{"formula": "the Σ67 (972)[-111] symmetric tilt grain boundary in fcc Al", "xc": "r2SCAN", "distance from the center of the largest interstitial hole to the nearest nucleus [angstrom]": 2.26}